According to r2SCAN+U+rVV10, HgTiO3 (R-3) has a net magnetization of 0.00 Bohr magnetons per atom.

According to r2SCAN+rVV10, tetragonal HgZnSi2As4 (I-4) has a net magnetization of 0.00 Bohr magnetons per atom.

According to r2SCAN, tetragonal ScTaO4 (I-4m2) has a net magnetization of 0.00 Bohr magnetons per atom.

According to r2SCAN, HfW7N12 (P-31m) has a net magnetization of 0.00 Bohr magnetons per atom.

At the r2SCAN level, Ba2NiGe2 (Cmmm) shows a net magnetization of 0.00 Bohr magnetons per atom.

At the r2SCAN level, rhombohedral Sc3V6C8 (R-3) shows a net magnetization of 0.00 Bohr magnetons per atom.

According to HSEsol, triclinic PbMg3Be8Te12 (P1) has a net magnetization of 0.00 Bohr magnetons per atom.

According to HSE06+D3, wurtzite BeTe has a net magnetization of 0.00 Bohr magnetons per atom.

According to r2SCAN, orthorhombic Y3O2 (Immm) has a net magnetization of 0.00 Bohr magnetons per atom.

At the HSE06 level, monoclinic La2(CN2)3 (C2/m) shows a net magnetization of 0.00 Bohr magnetons per atom.

At the r2SCAN+U level, orthorhombic Y2Mg2O5 (Pnnm) shows a net magnetization of 0.00 Bohr magnetons per atom.

At the r2SCAN+rVV10 level, tetragonal Cs3Li2Te2 (I4/mmm) shows a net magnetization of 0.11 Bohr magnetons per atom.

According to r2SCAN, Sc3TaFe8 (P-4m2) has a net magnetization of 1.17 Bohr magnetons per atom.

At the r2SCAN level, cubic TaMnRu2 (Fm-3m) shows a net magnetization of 0.00 Bohr magnetons per atom.

At the r2SCAN level, hexagonal Sr5V3O12I (P63/m) shows a net magnetization of 0.00 Bohr magnetons per atom.

At the r2SCAN level, C15 LaPt2 (Fd-3m) shows a net magnetization of 0.00 Bohr magnetons per atom.

At the r2SCAN level, cubic BaPtAl (P213) shows a net magnetization of 0.00 Bohr magnetons per atom.

According to r2SCAN, monoclinic Cu16Ta3Nb12WO48 (Cm) (remark: the magnetic order is undecided) has a net magnetization of 0.01 Bohr magnetons per atom.

At the r2SCAN+rVV10 level, tetragonal K2CuAlP2 (P-4m2) shows a net magnetization of 0.00 Bohr magnetons per atom.

At the r2SCAN+rVV10 level, orthorhombic Ba7Ga2Bi (Cmc21) (remark: the magnetic order is undecided) shows a net magnetization of 0.00 Bohr magnetons per atom.

According to r2SCAN+rVV10, AuIn3P2Te2 (P-4m2) has a net magnetization of 0.00 Bohr magnetons per atom.

According to r2SCAN, tetragonal Pd5PbBi (I4/mmm) has a net magnetization of 0.00 Bohr magnetons per atom.

According to r2SCAN+rVV10, orthorhombic CaMgTe2 (Pnma) has a net magnetization of 0.00 Bohr magnetons per atom.

According to r2SCAN, rhombohedral AlSi2AsTe6 (R3) has a net magnetization of 0.00 Bohr magnetons per atom.

At the r2SCAN+D4 level, orthorhombic ordered Hf1.5Ti0.5Po (Pmma) shows a net magnetization of 0.00 Bohr magnetons per atom.

According to r2SCAN, monoclinic Gd2O3 (C2/m) has a net magnetization of 0.00 Bohr magnetons per atom.

At the r2SCANh level, tetragonal CaY2Co2Si3O12 (I41/acd) shows a net magnetization of 0.00 Bohr magnetons per atom.

At the r2SCAN+rVV10 level, tetragonal VGa3 (I4/mmm) shows a net magnetization of 0.00 Bohr magnetons per atom.

At the r2SCAN+rVV10 level, trigonal PtIn2Te2Se2 (P-3m1) shows a net magnetization of 0.00 Bohr magnetons per atom.

According to r2SCAN, tetragonal Pd11S2 (P-4m2) (remark: the magnetic order is undecided) has a net magnetization of 0.10 Bohr magnetons per atom.

According to r2SCAN, tetragonal Mo8Re4CdSb2 (I4/mmm) has a net magnetization of 0.00 Bohr magnetons per atom.

At the r2SCAN+D4 level, monoclinic ThGeSe3 (P21/m) shows a net magnetization of 0.00 Bohr magnetons per atom.